{"compound": "orthorhombic lanthanum borate", "system": "T/K = 600", "method": "DFT-r2SCAN", "lattice thermal conductivity (a) [W/(m K)]": 2.2, "lattice thermal conductivity (b) [W/(m K)]": 2.2, "lattice thermal conductivity (c) [W/(m K)]": 2.3}
{"compound": "BeS4Zn3", "space_group": "P-43m", "method": "DFT-r2SCAN", "powder d [pm/V]": 5.88, "largest d with pump and harmonic polarised alike [pm/V]": 8.04, "refractive index": 2.306, "Miller ratio [pm/V]": 0.073}